1. ZrSi (P21/m): HSE06 hybrid DFT density of states within about 0.4 eV of the Fermi energy 0.263 states/eV per atom
2. KHBr2 (I4/mcm): LAK orientationally averaged effective hole mass (harmonic average) 1.066 mₑ
3. Cs2NaAuO (P4/mmm): r2SCAN meta-GGA V/N 32.2 A^3/atom
4. PNO (Cc): GW (G0W0@r²SCAN) computed minimum direct energy gap 8.449 eV
5. HfMoS3Te (P3m1): r2SCAN meta-GGA (remark: doubtful: it includes the strain energy of another functional's geometry) E_f -0.95 eV per atom
6. Al4N3P (Cm), sheared by +0.75% between the [010] and [100] axes: HSE06 hybrid DFT (remark: without LO-TO splitting) highest Γ-point phonon frequency 666 cm^-1
7. BeCdGe2P4 (I-4): DFT (PBEsol) elastic tensor component C13 58.38 GPa, elastic tensor component C33 127.6 GPa, elastic tensor component C44 61.17 GPa, Hill-averaged Poisson ratio 0.251, speed of sound (longitudinal, polycrystalline) 5.915 km/s, transverse sound velocity vt of the polycrystalline aggregate 3.409 km/s
8. MnFe2Si (Fm-3m), (110) in-plane biaxial strain of +1.6%: r2SCAN meta-GGA (remark: doubtful) lowest zone-center optical phonon frequency (negative if imaginary) 209.5 cm^-1